First-principles data

At the PET-OMat-S (machine-learned potential) level, Fe2PtPdB2 in Fmm2, #42 shows an atomic volume of 10.8 Å3/atom.
At the PBEsol level, NiAgIn4 in I422 shows an atomic volume of 19.8 Å3/atom.